{"formula": "Mo₃RbS₃", "sg": "P6₃/m, #176", "case": "Mo-site Mn, 16.7% Mn", "xc": "r2SCAN+rVV10", "remark": "doubtful: the moment doesn't fit the electron count, so bands are partly filled on this k-mesh", "net spin moment of the cell [μB]": 1.333, "largest spin moment on one atom [μB]": 2.600}
{"formula": "AlInSeS", "sg": "Cm, #8", "xc": "r2SCAN", "density [g/cm³]": 3.814, "mean distance to the nearest neighbour [Å]": 2.414, "lattice constant a [Å]": 10.98, "lattice constant b [Å]": 5.875, "lattice constant c [Å]": 6.831, "β of the conventional cell [°]": 92.64}
{"formula": "TlCl2Br", "sg": "Cm", "xc": "GLLB-SC", "remark": "doubtful", "hole mass (harmonic mean over directions) [m_e]": 2.230}
{"formula": "Ir₄Mg", "sg": "I4/m, #87", "xc": "OFR2", "remark": "doubtful: it includes the strain energy of another functional's geometry", "energy of formation [eV/atom]": -0.14}